gaseous MnCp(SMe2), name: (cyclopentadienyl)(dimethyl sulfide)manganese / ωB97M-V//ωB97X-D3(BJ) (remark: not checked against measurements) / adiabatic ionization energy: 4.82 eV